First-principles data

We ran RPBE on rescaled r2SCAN geometries on an additional B atom in a-Ti42Si8N50 (in one cell, at the highest saddle of the easiest endless path, with nearby atoms N 1.50, N 1.52, Ti 2.13, Ti 2.13, Ti 2.27, Ti 2.34, Ti 2.47, Ti 2.65 Å away, without zero-point energy) (remark: not checked against measurements; a most stable site has a host atom moved to another place, and a lower one may have been missed; for H in metallic glasses such barriers are mostly above the measured ones; a learned potential made the glass) and found that its activation energy of diffusion is 2.79 eV.

When the reaction HBr(g) → HBr(surface, split or whole) on initially bare GaAs(110) surface at HBr coverage of 4.4 nm⁻² (1.35 nm² supercell) is calculated with rev-vdW-DF2//r2SCAN+rVV10 (remark: r2SCAN+rVV10 missed its lab check on metals), the mean reaction energy (from zero up to this coverage) is -1.39 eV and the mean reaction energy (from 2.2 per nm² up to this coverage) is -1.44 eV.

We ran r2SCAN on r2SCAN+rVV10 geometries on a C atom (in CH3Cl2Si; bonded to 3 H and Si) of reacted SiMeCl3 (split into CH3Cl2Si (on Si and Ti) and Cl (on Ti)) on clean (001) face of TiSi2 in the C54 structure (adsorbate coverage of 0.64 per nm²) (remark: the thin slab distorts; the surface is metastable, as it has a lower form; other products may be lower) and found that its Bader charge of C (ground state) is -0.75 e.

When an ordered monolayer of the thiol C6H5F9S (R-SH → RS* + ½ H2, R = 1H,1H,2H,2H-perfluorohexyl) on bare Co(0001) substrate (coverage 3.17 molecules nm⁻², 1 per surface cell) is calculated with r2SCAN+rVV10 on rev-vdW-DF2 geometries (remark: not checked against measurements; uncertain by about 0.2 μB), the change in the ferromagnetic slab's spin moment on coating is 0.2 μB per molecule.

When an O atom (bonded to 1 In, 2 Ga and 1 Zn; 3.99 Å from the defect) at interstitial H (charge +1; as a hydroxyl; nearest metals Zn at 2.4 Å, In at 2.5 Å, Zn at 2.7 Å, In at 2.7 Å and Ga at 3.0 Å) in a-InGaZnO (In:Ga:Zn = 2:1:3) is calculated with r²SCAN (remark: not checked against measurements; a learned potential made the glass; includes a lasting rearrangement of the glass; without the cell's charged background, about 0.2 eV higher per unit of positive charge; with the core hole its sign may differ), the initial-state O 1s binding-energy shift (relative to its element's mean in the defect-free film) is 0.45 eV and the initial-state O 1s binding-energy shift (relative to the same atom without the defect) is 0.05 eV.

We ran r2SCAN+rVV10 on the band of the O-H stretch of OH bonded to three Ti (one mode per cell) at the reacting site before the step O-H* + SiMe3(NMe2) → O-SiMe3* + HNMe2 on TiN(111) with a full layer of O on the sites of the next N layer and H on one O in three (0.9 nm² surface cell) (remark: an idealized termination) and found that its mean length of the stretching bonds is 0.963 Å and its Cartesian force constant between the bond's two atoms (along the bond) is 49.0 eV/Å².

We ran HSE06 on r2SCAN geometries on Ge-doped Zn2SnO4 (P4122), 6.25% Ge_Zn, 1.5×10²¹ cm⁻³ (uncharged dopants in a regular array, each next to 4 oxygen atoms, r2SCAN lattice as before doping, point symmetry 2 at the dopant, SOC ignored) (remark: not checked against measurements; another form is close in energy, and other methods may prefer it) and found that its calculated gap between the doped cell's filled and empty bands (at the sampled k-points) is 1.630 eV.

We ran r²SCAN on Ag (Fm-3m) (in tension along [100], other stresses relaxed) and found that its Young's modulus (at small strain) is 41 GPa.